P63/mcm Ti5Si3(10-10) on F-43m InP(110); r²SCAN+rVV10 with HSE06 band edges (remark: this method failed a lab check: a barrier's change between two metals on one substrate); barrier height Φ$_{Bn}$: 0.41 eV; barrier height Φ$_{Bp}$: 0.97 eV
TiSi2 on O-terminated diamond(001); r²SCAN; interface energy: -3.97 J/m2
orthorhombic Si$_{2}$CN$_{4}$(100)/cubic CdSe(110) heterointerface; r²SCAN+rVV10 with HSE06 band edges; valence band step from CdSe to Si$_{2}$CN$_{4}$: -1.40 eV; conduction band step from CdSe to Si$_{2}$CN$_{4}$: 2.98 eV
tetragonal LaOBr(001)/hexagonal Ru(10$\bar{1}$0) interface; r²SCAN+rVV10 (remark: this method missed its lab check); film's static dielectric constant along the surface normal: 11.1
orthorhombic P(010)/tetragonal CuInSe$_{2}$(101) heterointerface; r²SCAN+rVV10 with HSE06 band edges; valence band step from CuInSe$_{2}$ to P: 0.55 eV; conduction band step from CuInSe$_{2}$ to P: 0.20 eV
cubic InAs(110)/PbFCl-type BaHBr(001) interface; r²SCAN+rVV10; work of separation: 0.20 J/m2; shortest film–substrate distance: 3.11 Å; interface dipole barrier: -0.03 eV
P-3m1 ZrS2(0001) on P42/mnm GeO2(110); r²SCAN+rVV10; work of separation: 0.29 J/m2; shortest film–substrate distance: 3.02 Å; interface dipole barrier: -0.02 eV
monoclinic La$_{2}$Si$_{2}$O$_{7}$(001)/tetragonal TiAl(001) interface; r²SCAN+rVV10 (remark: an idealized interface; this method failed its lab check); inverse interfacial capacitance density in the static limit: -0.2 m²/F; relaxed-ion EOT penalty: -0.1 Å
cubic CaS(100)/trigonal CaZn$_{2}$As$_{2}$(10$\bar{1}$1) heterointerface; r²SCAN+rVV10 with HSE06 band edges; valence band step from CaZn$_{2}$As$_{2}$ to CaS: -2.34 eV; conduction band step from CaZn$_{2}$As$_{2}$ to CaS: -0.16 eV
Bi in contact with InAlP$_{2}$(001); r²SCAN with HSE06 band edges (remark: this method failed a lab check: a barrier's change between two contacts on one III–V crystal; this method failed a lab check: a barrier's change between two nitrides or other such compounds on Si or Ge); barrier height Φ$_{Bn}$: 1.16 eV; barrier height Φ$_{Bp}$: 1.07 eV
Mo$_{x}$W$_{1-x}$Se$_{2}$ (x = 0.5)/WTe$_{2}$ heterobilayer; r²SCAN+rVV10 with HSE06 band edges; conduction band step from WTe$_{2}$ to Mo$_{0.5}$W$_{0.5}$Se$_{2}$: -0.079 eV
Cmcm NbB(010) on F-43m AlAs(110); r²SCAN+rVV10; shortest film–substrate distance: 2.56 Å; interface dipole barrier: -0.48 eV